DFT results

SevenNet-0 (machine-learned potential) gives the neutral Ti vacancy (V_Ti) in TiSi2NbC4 (P3m1) (32-atom cell, from the pure elements) a formation enthalpy of 7.00 eV.